Simulation summary

Calculations on F-43m BP containing 6.7×10²⁰ cm⁻³ of Se_P defects (1.56% of P sites) (periodic charge-neutral doping, pristine r2SCAN lattice constants, SOC not included) with DFT-r2SCAN (remark: the same calculation in HSE06 missed its lab check) yield a Fermi level above the valence band edge of 1.579 eV, an optical effective mass of the electrons of 0.385 m_e and a unscreened plasma energy of 1.55 eV.